{"formula": "WMoN2", "sg": "P-3m1", "xc": "MACE-MPA-0 (machine-learned potential)", "G_Hill [GPa]": 221.3, "VRH Young's modulus [GPa]": 570.6, "single-crystal elastic constant C11 [GPa]": 727.0, "single-crystal elastic constant C12 [GPa]": 348.8, "single-crystal elastic constant C13 [GPa]": 242.9, "single-crystal elastic constant C33 [GPa]": 938.2}
{"formula": "CsNaF2", "sg": "P4/mmm", "xc": "PBE+D3", "G_Hill [GPa]": 15.02, "VRH Young's modulus [GPa]": 38.75, "single-crystal elastic constant C11 [GPa]": 51.10, "single-crystal elastic constant C12 [GPa]": 27.41, "single-crystal elastic constant C13 [GPa]": 14.56}
{"formula": "ZnZrF6", "sg": "Fm-3m", "xc": "DFT (PBE)", "G_Hill [GPa]": 29.07, "VRH Young's modulus [GPa]": 77.68, "single-crystal elastic constant C11 [GPa]": 161.6, "single-crystal elastic constant C12 [GPa]": 37.45, "single-crystal elastic constant C44 [GPa]": 16.53}
{"formula": "ZrSiC2", "sg": "P6_3mc", "xc": "MACE-MPA-0 (machine-learned potential)", "G_Hill [GPa]": 34.46, "VRH Young's modulus [GPa]": 95.86, "single-crystal elastic constant C11 [GPa]": 202.8, "single-crystal elastic constant C12 [GPa]": 119.8, "single-crystal elastic constant C13 [GPa]": 113.4, "single-crystal elastic constant C33 [GPa]": 221.1}
{"formula": "In3AlP4", "sg": "P-4m2", "xc": "DFT-LDA", "G_Hill [GPa]": 36.96, "VRH Young's modulus [GPa]": 95.28, "single-crystal elastic constant C11 [GPa]": 133.2, "single-crystal elastic constant C12 [GPa]": 34.96, "single-crystal elastic constant C13 [GPa]": 58.89}
{"formula": "TaNb2WO8", "sg": "Cmm2", "xc": "PET-OMAD-S (machine-learned potential)", "G_Hill [GPa]": 101.4, "VRH Young's modulus [GPa]": 267.9, "Poisson's ratio ν_H in the Hill approximation": 0.322, "longitudinal sound velocity v_l (polycrystalline) [km s⁻¹]": 6.888, "S-wave velocity of the polycrystalline material [km s⁻¹]": 3.533, "Debye characteristic temperature from elastic data [K]": 521.0}
{"formula": "InGaAl2O6", "sg": "R3", "xc": "SevenNet-0 (machine-learned potential)", "G_Hill [GPa]": 80.67, "VRH Young's modulus [GPa]": 211.2, "single-crystal elastic constant C11 [GPa]": 339.1, "single-crystal elastic constant C12 [GPa]": 152.1, "single-crystal elastic constant C13 [GPa]": 101.1, "single-crystal elastic constant C33 [GPa]": 288.2}
{"formula": "HgAlGaSe4", "sg": "I-4", "xc": "PET-MAD-S 1.6 (machine-learned potential)", "G_Hill [GPa]": 21.16, "VRH Young's modulus [GPa]": 53.29, "single-crystal elastic constant C11 [GPa]": 54.57, "single-crystal elastic constant C12 [GPa]": 23.28, "single-crystal elastic constant C13 [GPa]": 30.53, "single-crystal elastic constant C33 [GPa]": 54.69}